Calculated properties

## SiGe (Fmmm), -0.5% biaxial strain in the (001) plane
DFT-HSE06 results
theoretical band gap: 0.47 eV
experiment: Si0.5Ge0.5 (alloy, amorphous): optical gap 1.43 eV (film, hydrogenated a-Si,Ge:H, about 50 at.% Ge, magnetron sputtered, Tauc plot)

## Li₂YInSeS₃ (Pm)
rSCAN results
theoretical band gap: 1.41 eV

## Mo₄S₃Se₂Te₃ (P3m1)
r2SCAN+rVV10 results
remark: doubtful: the gap is so narrow that the bands may be crossed or inverted
theoretical band gap: 0.07 eV

## LiCdPTe₄ (I4̄), -2.4% uniaxial strain along [110]
optB88-vdW results
theoretical band gap: 0.44 eV

## MgBeGe₂P₄ (I4̄)
HSEsol results
theoretical band gap: 1.86 eV

## SnB₂TiS₆ (R3̄)
PBEsol+DMFT results
theoretical band gap: 0.48 eV

## Cd₅S₃SeTe (R3m)
DFT-HSE06 results
theoretical band gap: 0.66 eV

## alpha-diplatinum silicide, +1.2% biaxial strain in the (100) plane
HSE12 results
theoretical band gap: 0.00 eV

## Zr4N2AsSb (P-6m2)
DFT-r2SCAN results
theoretical band gap: 0.00 eV

## Mg₂CuInS₄ (I4̄2m)
DFT-HSE06 results
theoretical band gap: 2.41 eV

## RuCu₄Al₅ (P4/m)
OFR2 results
theoretical band gap: 0.00 eV

## KLuO₂ (P6₃/mmc), +4.5% shear strain between [1-100] and [11-20]
DFT-HSE06 results
theoretical band gap: 5.26 eV

## MgZn₂SSe₂ (I4̄m2), +3% biaxial strain in the (100) plane
DFT-r2SCAN results
theoretical band gap: 2.12 eV

## Ti₂GaN (R3̄m), at 10 GPa
DFT-HSE06 results
theoretical band gap: 0.00 eV

## In₂Ga₅P₄As₃ (Cm)
HSEsol results
theoretical band gap: 1.58 eV

## InAlN₂ (R3m), +3% biaxial strain in the (10-10) plane, other dimensions held
DFT-HSE06 results
theoretical band gap: 1.56 eV
experiment: Al0.5In0.5N (alloy, wurtzite, P63mc): optical gap 2.56 eV (film, sputtered on sapphire, degenerate n-type 10^20-10^21 cm-3, Burstein-Moss shifted)

## ScKSe₂ (R3m)
DFT-HSE06 results
theoretical band gap: 2.55 eV

## Al₂Si₂AsP (Cm)
DFT-HSE06 results
theoretical band gap: 1.70 eV

## Li₂GaBSe₄ (I4̄)
PBEsol0 results
theoretical band gap: 4.02 eV

## Y₂Ru₂Ga (Immm)
HISS results
theoretical band gap: 0.00 eV

## AgCuSb (F-43m), -3% biaxial strain in the (001) plane
DFT-HSE06 results
theoretical band gap: 0.00 eV

## tetragonal calcium tungstate
RS-DDH results
theoretical band gap: 6.71 eV

## SnZn₄SSe₄ (R3m)
DFT-HSE06 results
theoretical band gap: 0.84 eV

## ZrTa₂C (P6₃/mmc)
HSE12s+SOC results
theoretical band gap: 0.00 eV

## EuLaZn₃In (P3m1)
LDA (VWN) results
theoretical band gap: 0.00 eV

## Co₂Pt₂NiAl (P4mm)
DFT-r2SCAN results
theoretical band gap: 0.00 eV

## magnesium metasilicate (MgSiO₃) (C2/m), +0.8% biaxial strain in the (001) plane
DFT-HSE06 results
theoretical band gap: 6.46 eV
experiment: unstrained MgSiO3 (enstatite, Pbca): band gap 8.8 eV (300 K, normal-incidence specular reflectance)

## CaHfN₂ (R3̄m)
DFT-HSE06 results
theoretical band gap: 1.46 eV

## MgTeO4 (I-4)
AM05 results
theoretical band gap: 3.23 eV

## Ru₂Al₃ (I4/mmm), +3.38% shear strain between [100] and [001]
DFT-r2SCAN results
theoretical band gap: 0.00 eV

## LaMnCo₂ (R3̄m)
DFT-HSE06 results
remark: doubtful: it relaxed to a cell whose proportions differ from the given one's by over 8%
theoretical band gap: 0.00 eV

## Ba3Ca (P4/mmm), on the lattice of Ba3Sr
DFT-HSE06 results
theoretical band gap: 0.00 eV